Simulation summary

Crystal	Space group	System	Theory	Remark	Result	lab value
Br3 I1 O2 Y4	Cm, no. 8	-	vdW-DF-cx	-	electronic DOS in a window of about ±0.4 eV centered on the Fermi energy 0.526 states/eV per atom	-
Ga1 Gd3 O1	Pm3̄m, no. 221	-	r²SCAN-L	doubtful: the average over energy may be far from the value at the Fermi level itself, and can even change the other way	electronic DOS in a window of about ±0.4 eV centered on the Fermi energy 1.226 states/eV per atom	-
Ge6 Mn6 Zr1	P6/mmm, no. 191	Ga substitutional on Ge (Ga_Ge) (site 2 of 3), 16.7% Ga	HSE06	-	electronic DOS in a window of about ±0.4 eV centered on the Fermi energy 0.299 states/eV per atom; electron spin polarization in an energy window around EF -12.85 %; total spin moment ms of the cell 22.6 Bohr magnetons; maximum site-projected spin moment 4.033 Bohr magnetons	-
Mo1 Ni4 Si4 Ti3	Pm, no. 6	-	OFR2	-	electronic DOS in a window of about ±0.4 eV centered on the Fermi energy 0.625 states/eV per atom	-
V3Pd5	Cmmm	-	r2SCAN	doubtful: the cells may be in different spin or electronic states, so their differences needn't come from the stated change	electronic DOS in a window of about ±0.4 eV centered on the Fermi energy 1.039 states/eV per atom	-
τ-MnAl	P4/mmm	-	MS-PBEl	-	electronic DOS in a window of about ±0.4 eV centered on the Fermi energy 0.524 states/eV per atom; electron spin polarization in an energy window around EF -41.67 %; maximum site-projected spin moment 2.638 Bohr magnetons	MnAl (τ, P4/mmm): ordered moment 1.94 μB (for Mn)
C19 Ge1 Mo4 Si12 W4	R3m, no. 160	-	vdW-DF3-opt2	-	electronic DOS in a window of about ±0.4 eV centered on the Fermi energy 0.384 states/eV per atom	-
C2 In1 Se1 Zr4	P6̄m2, no. 187	Sn substitutional on Zr (Sn_Zr) (site 2 of 2), 1 in 16	HSE06	-	electronic DOS in a window of about ±0.4 eV centered on the Fermi energy 0.244 states/eV per atom	-